formula; symmetry; method; result
Cu2CaSi(101) slab; Pnma, no. 62; DFT (r2SCAN); adsorption energy of whole H2O in r2SCAN -1.06 eV
Hf2SrN3; P-3m1, no. 164; DFT (r2SCAN); volume 13.3 Å³ per atom
Th5GeSe4; I4/m, no. 87; DFT (r2SCAN); "shear modulus 34 GPa; Young's modulus 91 GPa"
Al2TeSe4; I4/m; r2SCAN+rVV10; net moment 0.00 μB per atom